According to optB88-vdW//r2SCAN+rVV10, the reaction Mo(NtBu)2(NMe2)* + H2 → MoH(NtBu)(NHtBu)(NMe2)* on a-HfO2 (6.7 OH/nm²) after the reaction O-H* + Mo(NtBu)2(NMe2)2 → O-Mo(NtBu)2(NMe2)* + HNMe2 (slab cell with a surface area of 2.39 nm²) (remark: not checked against measurements; one patch of a glass that a learned potential made; other bonds change too; the reference surface relaxed to a lower form) has an activation barrier from the adsorbed state of 1.42 eV, a ΔE‡ relative to the separated reactants of 1.32 eV and a reaction energy from the separated reactants to the adsorbed products of 0.07 eV.